Cd3ZnS2Se2 (R3m, #160), (11-20) slab, 4.1 Å thick film / GGA-PBEsol / electron affinity 3.8 eV